DFT results

formula & space group & system & functional & result \\
\hline
La$_{2}$Cu$_{2}$AlGa$_{5}$ & Amm2 & uniaxially strained by +2.4% along [001] & PBEsol & density of states within about 0.2 eV of the Fermi level 0.318 states/eV per atom; energy relative to the unstrained cell 2.963 meV/atom; uniaxial stress, positive in tension 1.956 GPa \\
Ru$_{3}$Co & Imm2 & - & PBEsol+DMFT & largest lasting moment of a d shell in the paramagnet 0.402 μB; largest instantaneous moment of a d shell 1.584 μB; mass enhancement of the quasiparticles 1.419 \\
TiAg$_{2}$Al & P4/mmm & in the TiCu$_{2}$Al lattice & PBEsol & lowest optical phonon at the zone centre (negative if imaginary) 140.6 cm⁻¹ \\
MgTaRuPt & F$\bar{4}$3m & - & PBEsol & theoretical band gap 0.00 eV \\